Calculated properties

formula	system	theory	remark	change in electrostatic potential from the vacuum below to the vacuum above [V]
1L H-MoTe2 on polar 1L Ga2Te3 (α-In2Se3 type)	2×2 on √3×√3 cells, rotated by 30°, the polar layer strained to fit, the polar layer's dipole away from H-MoTe2, which lies on its sixfold side	optB86b-vdW	not checked against measurements; rough, as the gap is nearly or fully closed	-0.609